Calculated properties

When the aqueous complexation reaction [Ru(C6H5N3)(H2O)5]3+ + C6H5N3 = [Ru(C6H5N3)2(H2O)4]3+ + H2O (ligand, in any protonation state: benzotriazole) is calculated with PBE0-D3(BJ)/SMD//B3LYP-D4 with 12 explicit outer waters (remark: the same calculation in ωB97M-V/SMD missed its lab check; the method's mean absolute error on like measurements is 3.3 log units; a structure keeps a stray imaginary mode), the log10 K_assoc at T = 25 °C is 7.6.
When the gas-phase conversion of Ta(OH)2F3 to Ta(OH)3F2 via protonolysis by H2O with release of HF is calculated with r²SCAN-D4//ωB97X-D3(BJ) (remark: the same calculation in ωB97M-V missed its lab check on activation energies; the saddle lies below the separated products), the enthalpic barrier at 298 K from infinitely separated reactants along the singlet reaction path is 12.9 kJ mol⁻¹.
When an O vacancy near the interface of SiO2 on the polar faces of 4H-SiC (model 3) (1.1 Å into the amorphous SiO2 from interface 1, the Si face, (0001), of 4H-SiC against SiO2, at a site bonded to 2 Si) is calculated with HISS (remark: one site in one model; one charge is only metastable; the same calculation in HSE06 missed its lab check), the ε(0/-1) − E_VBM, 4H-SiC is 3.96 eV.
We ran optB88-vdW//rev-vdW-DF2 on the reaction Hf(N(CH3)2)3(Cp)* → Hf(CH3NCH2)(N(CH3)2)2(Cp)* + H* on Hf/N-terminated HfN(100) (remark: the same calculation in rev-vdW-DF2 missed its lab check) and found that its transition-state energy relative to the adsorbed reactant is 1.12 eV and its E_a,app (from the gas-phase reactant) is -1.53 eV.
We ran RPBE on grain-boundary diffusion of Ag along the Σ11 (113)[1-10] symmetric tilt boundary of fcc Rh (remark: the same calculation in r2SCAN missed its lab check) and found that its Ag–V pair migration energy along [1-10] (Rh sites) is 1.21 eV and its Ag–V pair migration energy along [33-2] (Rh sites) is 1.90 eV.
When gaseous WCp2 (name: bis(cyclopentadienyl)tungsten) is calculated with PBE0-D3(BJ)//ωB97X-D3(BJ), the electron affinity E(optimized neutral) − E(optimized anion) is 0.32 eV.
We ran HSE06 on Cu_In-H complex near the a-HfO2/a-In2O3 interface (a-In2O3 side of interface 1, d = 3.2 Å) (remark: one site in one model) and found that its integrated spin density in charge state +4 is 1 μB and its maximum Hirshfeld spin moment on a single atom (O), charge state +4 is 0.49 μB.
When the gas-phase oxidative addition Ir(MeCp) + Cl2 → Ir(MeCp)Cl2 is calculated with r²SCAN-D4//ωB97X-D3(BJ) (remark: the same calculation in ωB97M-V missed its lab check on transition metals' reaction enthalpies; strong spin-orbit coupling is left out), the Δ_rH(298 K) is -603.0 kJ mol⁻¹.
We ran ωB97M-V//ωB97X-D3(BJ) on the gas-phase reaction Hf(CH3O)(MeCp)2(CH3) + cyclo[CH2SiH2CH2SiH2] → Hf(CH2SiH2CH2SiH2OCH3)(MeCp)2(CH3) (second reactant: a molecular model of a carbosilane ring of two Si; surface modeled: a low-k organosilicate) and found that its Eckart κ(T) for the highest transition state at T = 100 °C is 1, its Eckart κ(T) for the highest transition state at T = 200 °C is 1, its Eckart κ(T) for the highest transition state at T = 300 °C is 1 and its Eckart κ(T) for the highest transition state at T = 400 °C is 1.
We ran RPBE on V_Nb-mediated Au_Nb diffusion in bcc Nb (path: the lowest for long-range travel) (remark: an unconfirmed saddle; the same calculation in PBEsol missed its lab check) and found that its migration volume (positive if pressure raises the barrier) is 1.2 Å3, its rate of change of the diffusion barrier with equibiaxial tensile strain in the (110) plane, lowest value over orientations is -66 meV/%, its rate of change of the diffusion barrier with equibiaxial tensile strain in the (110) plane, highest value over orientations is 53 meV/% and its strain derivative of the migration barrier for uniaxial stress along [100] (tensile strain positive) is -4 meV/%.
We ran r2SCAN on B on Si's site next to C on N's site in Si2N2O in Cmc21 (charge 0) (remark: such values missed their lab check; the frozen core may make Si's shifts 10 to 20% too large) and found that its initial-state Si 2p core-level binding-energy shift relative to the perfect crystal, averaged over 2 atoms 2.4 Å from the defect center is -0.06 eV, its initial-state Si 2p core-level shift ΔE_B with respect to the perfect crystal for the atom at 2.9 Å from the defect centre is -0.10 eV, its initial-state Si 2p core-level shift ΔE_B with respect to the perfect crystal for the atom at 3.0 Å from the defect centre is -0.10 eV and its initial-state Si 2p core-level binding-energy shift relative to the perfect crystal, averaged over 2 atoms 3.5 Å from the defect center is -0.31 eV.
We ran LAK on r²SCAN geometries on an O atom (neighbours Ga at 1.82 Å (which has 4 O), Zn at 1.93 Å (4 O), Zn at 2.10 Å (5 O); 2.74 Å from the defect) at interstitial H (charge -1; as H on metal; nearest metals Zn at 1.6 Å, Zn at 1.7 Å, Zn at 2.9 Å, Zn at 3.1 Å and Ga at 3.2 Å) in amorphous Ga-Zn oxide (Ga:Zn = 1:2) (remark: such values missed their lab check; a learned potential made the glass; usually not the lowest form at this charge) and found that its ¹⁷O QCC (C_Q) is 4.51 MHz and its quadrupolar asymmetry parameter η_Q is 0.40.